Within DFT-HSE06, a bromine-on-tellurium substitution (Br_{Te}) (next to 4 Hg) in ordered Cd0.2Hg0.8Te (#82) (Br doping level: 6.67%) is found to have a theoretical widest DOS gap near the Fermi level E_F of 0.229 eV and a theoretical occupied-unoccupied gap of 0.000 eV. Experiment gives undoped Cd0.2Hg0.8Te (alloy, F-43m) a band gap of 0.16 eV (298 K, optical absorption). Within SCAN, In3GaAl4P8 (P3m1) is found to have a theoretical widest DOS gap near the Fermi level E_F of 1.146 eV and a theoretical occupied-unoccupied gap of 1.146 eV.